Calculated properties

crystal  symmetry  theory  result
K2Mg5Sn3  I4/mmm  r2SCAN  intensity reflection coefficient at 450 nm 54 %; intensity reflection coefficient at 550 nm 56 %; intensity reflection coefficient at 633 nm 53 %; intensity reflection coefficient at 650 nm 52 %
C6H12N2O6P2Zn2  No. 14  r2SCAN+rVV10  shortest H–C bond length 1.09 Å; shortest N–C bond length 1.48 Å; shortest P–O bond length 1.51 Å; shortest Zn–O bond length 1.89 Å